Calculated properties

When PtPdZnGa (space group P4mm) (on the lattice of PtPdAgGa) is calculated with DFT-PBEsol, the θ_D^el is 242.1 K.
We ran PBEsol+D3(BJ) on a two-dimensional (2D) nanosheet of Sn2GeSe6 (+0.5% biaxial strain in its plane) and found that its theoretical minimum vertical band gap is 0.329 eV.